Calculated properties

amorphous In-Ga-Zn oxide (In:Ga:Zn = 4:2:3), O atom (bonded to 2 In and 2 Ga; 2.76 Å from the defect) at an O vacancy with one H 2.8 Å away (charge -1; as H on metal; the missing O was bonded to 3 In; the metals nearest to the vacant site are In at 1.9 Å, In at 2.0 Å, In at 2.5 Å, In at 3.1 Å and In at 3.2 Å) by LAK on r2SCAN geometries (remark: such values missed their lab check; a learned potential made the glass; metals trap two of the electrons, and in HSE06 such forms are almost never as stable as charge +1) -> C_Q(¹⁷O) -2.05 MHz
trigonal Al3Ni2 (P-3m1), magnesium impurity atoms dissolved, rich limits from the elemental reference phases or the onset of spontaneous vacancy formation, neglecting secondary compound phases by RPBE on r2SCAN geometries (remark: the same calculation in r2SCAN missed its lab check; this route is in doubt) -> activation energy for Ni-vacancy-mediated diffusion at equilibrium under Ni-rich conditions, referenced to the most stable site 6.08 eV, equilibrium E_a for Al-vacancy-assisted diffusion from the ground-state site, Ni-rich 2.43 eV, equilibrium E_a for Ni-vacancy-assisted diffusion from the ground-state site, Al-rich 2.12 eV, activation energy for Al-vacancy-mediated diffusion at equilibrium under Al-rich conditions, referenced to the most stable site 3.42 eV
HfO2 (Pca21), N on O's site next to Sr on Hf's site, in its lowest form at each charge by r²SCAN (remark: not checked against measurements) -> ΔV_rel (q = +1, E_F = E_V) 18.5 Å3, relaxation volume (charge state +1, electron reservoir at the CBM) 20.2 Å3, strain derivative of the defect formation energy, dE_f/dε, for biaxial tension in the (001) plane, q = +1, E_F at the VBM -393 meV/%, linear coefficient of E_f(ε) for uniaxial stress in the [100] direction, ε > 0 in tension, charge state +1, ε_F at the VBM -54 meV/%
α-cristobalite SiO2(101) with 4.9 ≡Si-OH per nm² (one OH per surface Si bearing it), etch step (*NH)3SiF + HF(g) + HF(g) → (*NH)2SiF2 + *NH2 + HF(g) (HF breaking the Si-N back bond, with a second HF as the proton's relay; NH in place of three of the site's O neighbours), periodic surface cell, 1.63 nm² in area by transition-state theory on RPBE//r2SCAN+rVV10 (remark: r2SCAN+rVV10 missed its lab check on barriers; a higher saddle may lie on the way; the products lie above the transition state; the saddle covers only a later part of the step; this method's largest rise lies between other states) -> common logarithm of the elementary-step rate constant in s⁻¹ at 25 °C, referenced to the adsorbed state 4.3, common logarithm of the elementary-step rate constant in s⁻¹ at 250 °C, referenced to the adsorbed state 7.8, common logarithm of the elementary-step rate constant in s⁻¹ at 600 °C, referenced to the adsorbed state 9.7
splitting of Rh(CH2CHCH2)(CO)2* into Rh(CH2CHCH2)(CO)* and CO* on the (211) face of rhodium with preadsorbed oxygen at 7.5 × 10¹⁴ cm⁻², slab area 1.07 × 10⁻¹⁴ cm² per cell by optB88-vdW//rev-vdW-DF2 (remark: the same calculation in rev-vdW-DF2 missed its lab check on clean surfaces' barriers; the layer rearranges into a higher form than its reference, and a lower one may exist) -> forward barrier E_a,fwd, referenced to the adsorbed reactant 0.30 eV, apparent activation barrier, referenced to the gas-phase reactant -1.99 eV
β-Si3N4 (P63/m), Tc on Si's site, charge +2, spin 1/2, about Cs symmetry, nucleus: Si with 4 N at 1.71 to 1.79 Å, 3.16 Å from the atom with the most spin by PBEsol on HSE06 geometries (remark: the isotropic part lacks core polarization) -> Si-29 contact hyperfine constant -12.0 MHz, anisotropic ²⁹Si hyperfine constant b (A∥ = a + 2b) -1.70 MHz
YAG (Y3Al5O12) (Ia-3d), interstitial Pd by G0W0 from r2SCAN + r2SCAN relaxation energies (remark: a lower state may be missing; less sure for a partly filled d or f shell; an unsure finite-size correction; the carriers may be the host's own; a charge may not be stable; the host's gap may be too narrow; not converged with the cell's size; not checked against measurements) -> (4+/3+) level relative to the valence band maximum 0.94 eV
3C-SiC (F-43m), W on Si's site, 3C polytype, charge +1, spin 1/2, about D2d symmetry, nucleus: W with 4 C at 1.99 Å, part of the defect and with the most spin by DD-PBE0 on HSE06 geometries (remark: transition-metal guests' couplings missed their lab check; the orbital term is left out, and may be large; the isotropic part lacks core polarization) -> axial hyperfine parameter b for ¹⁸³W (with A∥ = a + 2b) -25.9 MHz
amorphous hydrogenated silicon with 10 at.% hydrogen content (simulated as H12Si108), reaction Si-H + H2S → Si-SH + H2 of one molecule with one Si-H bond, at one 1.49 Å bond picked as typical, with the attacked Si bonded to 2 H and 2 Si, and the leaving H to 1 Si, before the molecule comes by r2SCAN+rVV10 (remark: a learned potential made the glass) -> Bader charge on the attacked Si atom 1.39 e, Bader charge q(H) of the leaving atom -0.64 e
SiO2/GaN stack with interfaces on the polar GaN faces, Ga atom (bonded to 2 N at 1.89 to 1.95 Å and 2 O at 1.98 to 2.00 Å; bonded to the added O; 0.8 Å into the GaN from the interface at the Ga face (0001) of GaN) at an N vacancy with added O (charge +1; 1.3 Å into the GaN from the interface at the Ga face (0001) of GaN) in a stack by HSE06 ΔSCF (remark: atoms' shifts narrowly missed their lab check; one small model of the interface) -> ΔE_B(Ga 2p) with respect to the mean E_B inside the GaN without the defect 1.67 eV
amorphous In-Ga-Zn-O (In:Ga:Zn = 3:1:1), O atom (bonded to 3 In and 1 Ga; 2.65 Å from the defect) at an O vacancy with one H 2.2 Å away (charge -1; as H on metal; the missing O was bonded to 4 In; the metals nearest to the vacant site are In at 1.8 Å, In at 2.0 Å, In at 2.4 Å, In at 2.6 Å and In at 3.7 Å) by r²SCAN (remark: such values missed their lab check; a learned potential made the glass; it may ionize in a larger cell; metals trap two of the electrons, and in HSE06 such forms are almost never as stable as charge +1; the sign means little, as η is near 1) -> C_Q(¹⁷O) 2.45 MHz, EFG tensor asymmetry 0.93
gaseous trifluoroacetic acid (CF3COOH), O atom (bonded to H and C), isolated-molecule calculation by CCSD(T) with a fixed core hole on r2SCAN+rVV10 geometries -> shift in O 1s core ionisation energy relative to oxygen attached to 2 H in H2O gas 1.49 eV
gas-phase ligand exchange Ti(CH3)CpCl2 + Al(CH3)3 → Ti(CH3)2CpCl + Al(CH3)2Cl by PBE0-D3(BJ)//ωB97X-D3(BJ) (remark: not checked against measurements) -> enthalpy of the singlet transition state for step 1 of 2 relative to the separated reactants at 298 K -26.6 kJ mol⁻¹
reaction Mo(C6H6)2* → Mo(cyclo[CCHCHCHCHCH])(C6H6)* + H* on NH-precovered Mo(321), NH density 10.8 nm⁻², slab area 1.67 × 10⁻¹⁴ cm² per cell by optB88-vdW//rev-vdW-DF2 (remark: the same calculation in rev-vdW-DF2 missed its lab check on clean surfaces' barriers; an adsorbed state may be short-lived; it may split as it lands) -> forward barrier E_a,fwd, referenced to the adsorbed reactant 0.69 eV
gas-phase silyl group transfer between BBr3 and SiHCl3 producing BBr2SiCl3 and HBr by transition-state theory with Eckart tunneling on ωB97M-V//ωB97X-D3(BJ) (remark: not checked against measurements) -> high-pressure-limit log₁₀(reaction efficiency per collision) at 100 °C -27.9, high-pressure-limit log₁₀(reaction efficiency per collision) at 200 °C -23.2, high-pressure-limit log₁₀(reaction efficiency per collision) at 300 °C -20.1, high-pressure-limit log₁₀(reaction efficiency per collision) at 400 °C -17.9
zinc-blende gallium monoarsenide, point defect Mn(Ga), charge -1, spin 5/2, about Td symmetry, nucleus: Ga with 4 As at 2.44 to 2.46 Å, 8.03 Å from the atom with the most spin, mean of 12 alike by PBEsol on HSE06 geometries -> atomic spin population (Voronoi partitioning) 0.003 electrons
amorphous InZnO_x (In/Zn = 1/1), O atom (bonded to 3 In and 1 Zn at 1.95 to 2.32 Å), quenched structure 5, no defects by LAK on r2SCAN geometries (remark: such values missed their lab check; a learned potential made the glass) -> C_Q(¹⁷O) 2.79 MHz
amorphous In-Ga oxide (In:Ga = 1:1), O atom (bonded to 3 Ga at 1.86 to 1.91 Å), defect-free, quenched sample 5 by LAK on r2SCAN geometries (remark: such values missed their lab check; a learned potential made the glass) -> C_Q(¹⁷O) 5.70 MHz
Al(C2H5)F2/RuAl(110) with mixed Al/Ru termination by rev-vdW-DF2 -> d(Al_ads–Ru_surf), shortest 2.49 Å, shortest bond from adsorbate Al to surface Al 2.70 Å, d(C_ads–Ru_surf), shortest 2.29 Å, d(H_ads–Ru_surf), shortest 1.96 Å, d(F_ads–Al_surf), shortest 2.02 Å, aluminum–carbon bond length in the adsorbate 2.31 Å
P63mc phase of GaN incorporating 1.2×10²¹ Ca atoms per cm³ in place of 2.78% of its Ga atoms, neutral dopants on a regular lattice, r2SCAN cell of the dopant-free crystal by r²SCAN (remark: not checked against measurements) -> direction-averaged linear strain of the lattice at zero stress 0.441 %, lattice strain Δc/c₀ at zero stress 0.357 %, fractional change in lattice spacing normal to c if the supercell were relaxed 0.482 %, linear lattice strain per unit dopant concentration 3.61 Å3, calculated energy gap change attributable purely to doping-induced lattice strain -0.085 eV
non-crystalline Hf2Si2O5N2, reaction Si-O + HCl → Si-Cl + H-O of one molecule with one Si-O bond, at one 1.6 Å bond picked for a low transition state and for a low product, with the attacked Si bonded to 3 O and 1 N, and the leaving O to 1 Si and 1 Hf at an angle of 137° to the bond by transition-state theory on r2SCAN+rVV10 (remark: not checked against measurements; a learned potential made the glass; includes the molecule's move from another atom, where it may react more easily; the attacked bond doesn't fully break; a higher saddle may lie on the way; no tunnelling or back reaction) -> base-10 logarithm of the ZPE-inclusive rate prefactor in s⁻¹ at 25 °C 13.0, base-10 logarithm of the ZPE-inclusive rate prefactor in s⁻¹ at 400 °C 12.5, base-10 logarithm of the ZPE-inclusive rate prefactor in s⁻¹ at 900 °C 12.3
reaction HCOOH* → HCO* + OH* on Ru(0001) precovered with 1.3 hfac per nm², 1.59 nm² cell, hfac: hexafluoroacetylacetonate by rev-vdW-DF2 (remark: this method missed its lab check on clean surfaces' barriers; an adsorbed state may be short-lived) -> forward barrier E_a,fwd, referenced to the adsorbed reactant 0.40 eV
clean (110) surface of tantalum, surface Ta atom (bonded to 10 Ta, and to O of the adsorbate; 0.1 Å above the adsorbate-free surface's top heavy atom; one of 4 alike) beside reacted O2 (split into 2 × O (on Ta)), coverage 0.81 × 10¹⁴ cm⁻² by RPBE ΔSCF on r2SCAN+rVV10 geometries (remark: other products may be lower) -> Ta 4f7/2 BE (vs. E_F, one-point calibration to experiment) 22.27 eV, Ta 4f7/2 core-level shift with respect to the substrate line 0.71 eV
an extra Cl atom in amorphous Ta50Si20N30, in one cell, at the highest saddle of the easiest endless path, with nearby atoms Si 2.26, Ta 2.39, Ta 2.45, Si 2.46, Ta 2.47, Ta 2.65 Å away, without zero-point energy by r²SCAN (remark: not checked against measurements; a lower path may have been missed; for H in metallic glasses such barriers are mostly above the measured ones; a learned potential made the glass) -> overall activation barrier per atom for permeation from Cl2 in the gas phase 4.76 eV
zinc-blende-type AlN alloyed with Mg and V at cation fractions of 8.33% and 4.17%, respectively, fully relaxed, single Al42Mg4V2N48 SQS by r2SCAN+rVV10 -> effective coordination of Al atoms 3.9, mean bond length of aluminum atoms 1.890 Å, effective coordination of V atoms 4.0, mean bond length of vanadium atoms 1.820 Å, effective coordination of Mg atoms 3.9, mean bond length of magnesium atoms 2.034 Å
attack of H3PO4(aq) that breaks the Si–N bond of SiF3-NHSiH3 (a cluster representing silicon nitride), associative attack at 1 molar etchant, with 4 more water molecules included explicitly by ωB97M-V/C-PCM//B3LYP-D4 (remark: this method missed its lab check) -> ΔG of TS1 for Si-O bond formation at 25 °C with respect to the separate reactants 25.9 kJ mol⁻¹, ΔG for forming the first intermediate, an adduct, from the separate reactants at 25 °C 2.4 kJ mol⁻¹, free energy of the hydrogen-transfer transition state TS2 with respect to the isolated reactants at 25 °C 25.3 kJ mol⁻¹, Gibbs free energy of the second intermediate (adduct) relative to the separated reactants at 25 °C -3.3 kJ mol⁻¹, Gibbs energy of the third activated complex (Si-O bond forming) minus the summed Gibbs energies of the individual reactants at 25 °C 12.6 kJ mol⁻¹, Int3 adduct free energy vs. free reactants (25 °C) -34.7 kJ mol⁻¹
gaseous Mg(NH2)(NHtBu), name: amido(tert-butylamido)magnesium by binary-encounter-Bethe (BEB) theory on G0W0 levels//ωB97X-D3(BJ) (remark: this method missed its lab check) -> σ_max (total electron-impact ionization) 20.6 Å²
bare Al(111), C atom (in C3NiO3; bonded to O and Ni; one of 3 alike) of the adsorbed product of the step Ni(CO)4 → Ni(CO)3* + CO*, coverage 0.91 per nm² by r2SCAN ΔSCF on r2SCAN+rVV10 geometries (remark: its lab check passed, but had no case like this; the product may have lower forms) -> C 1s BE (vs. E_F, one-point calibration to experiment) 286.49 eV
SrRuO3/t-BaTiO3 (P4mm)/SrRuO3 (001) junction with SrO-terminated electrodes at zero bias (short circuit), 17 cation planes thick, ending in TiO2, cubic perovskite SrRuO3 strained to fit the film, abrupt single-domain model, with Al in place of all the outermost cations at its top interface, polarized toward the top interface, reached by spontaneous reversal from the opposite polarity by PBEsol on r2SCAN+rVV10 geometries (remark: not checked against measurements; sensitive to spin) -> shift of the top interface's electron barrier from the stoichiometric interface's (with the stoichiometric capacitor polarized the opposite way) 0.16 eV
gas-phase formation of Ta(OH)3I2 and HI from Ta(OH)2I3 and H2O by protonolysis by ωB97M-V//ωB97X-D3(BJ) (remark: this method missed its lab check on activation energies) -> enthalpy of the singlet transition state for step 2 of 2 relative to the separated reactants at 298 K -22.9 kJ mol⁻¹
amorphous InGaZnO4 with 6.9 OH/nm², gain peak (mostly the O-H stretch of hydrogen-bonded OH bonded to Ga and In) in the infrared difference spectrum (after less before, reacting groups only, field normal to the surface, 20 cm-1 line width) of the step O-MoO2Cl* + H2O → O-MoO2(OH)* + HCl (earlier: MoO2Cl2 binds at O-H and loses Cl as HCl), computational cell 1.2 nm² in area by r2SCAN+rVV10 (remark: not checked against measurements; one small patch, and a learned potential made the glass; the product may have lower forms) -> increase in infrared intensity per cell (equivalent single line of the same height) 35 km/mol
elemental silicon-I, Au(Si)–Bi(Si) pair, μ_tot(q = 0) = 0 μB, μ_tot(q = -1) = 1 μB by r²SCAN (remark: the spin is unsure; this method missed its lab check) -> (0/−) level relative to the valence band maximum 0.53 eV, (0/−) level's depth below the conduction band minimum 0.25 eV